Simulation summary

- K3F2Br (Immm): DFT-HSE06 (remark: without LO-TO splitting) ω_max(Γ) 220 1/cm
- BaSrCa2Sb2O (I4mm), -2.4% biaxial strain in the (001) plane: DFT-r2SCAN (remark: without LO-TO splitting) ω_max(Γ) 306 1/cm